PBEsol predicts that LuAlH5F (space group I4mm) has a hole mass (harmonic mean over directions) of 0.649 m_e and a highest zone-centre vibration of the computed cell of 1969 cm⁻¹.
r2SCAN+SOC gives CdZn4SSe4 (space group I-4m2, tetragonal) a hole mass (harmonic mean over directions) of 0.298 m_e.
r2SCAN+rVV10 gives SnGeSi4N8 (space group Pm, monoclinic) (remark: doubtful) a hole mass (harmonic mean over directions) of 1.403 m_e.
r2SCAN predicts that Li3VO4 (space group P2/c, monoclinic) has a hole mass (harmonic mean over directions) of 1.420 m_e.
TASK gives a sheet of BSe (space group R3m) (4 layers) a hole mass (harmonic mean over directions) of 7.343 m_e.
vdW-DF predicts that pyrochlore Sc2Si2O7 (space group Fd-3m, cubic) has a hole mass (harmonic mean over directions) of 1.479 m_e.
r2SCAN+D4 predicts that Ca4O3F2 (space group C2/m, monoclinic) (remark: doubtful) has a hole mass (harmonic mean over directions) of 1.704 m_e.
LDA gives Bi2Sb2S3Te3 (space group Pm, monoclinic) (remark: doubtful: the gap is so narrow that the bands may be inverted) a hole mass (harmonic mean over directions) of 0.197 m_e.
r2SCAN predicts that Na2BaSrB2O6 (space group Cm) (remark: doubtful) has a hole mass (harmonic mean over directions) of 2.429 m_e.
r2SCAN gives Pb8Se3S5 (space group P2/m, monoclinic) (remark: doubtful) a hole mass (harmonic mean over directions) of 0.143 m_e.
PBEsol+D3 gives Ag2ZnIn2S5 (space group Cm, monoclinic) (remark: doubtful: the gap is so narrow that the bands may be inverted) a hole mass (harmonic mean over directions) of 0.714 m_e.
PBEsol gives Na5RuO4 (space group C2/m) (remark: doubtful) a hole mass (harmonic mean over directions) of 2.309 m_e.
r2SCAN+D3(BJ) predicts that a 2D sheet of CaSb2O4 (space group C2/m, monoclinic) (2L) has a hole mass (harmonic mean over directions) of 1.370 m_e.
LDA predicts that BeZnCuGaSe4 (space group I-4, tetragonal) has a hole mass (harmonic mean over directions) of 0.267 m_e.
HLE17 predicts that Co3RhAs4S4 (space group R3, rhombohedral) has a hole mass (harmonic mean over directions) of 0.455 m_e and a median energy of the optical transitions of 2.574 eV.
HSE06+D3(BJ) gives Bi4Te4SO (space group P2/m, monoclinic) a hole mass (harmonic mean over directions) of 0.090 m_e.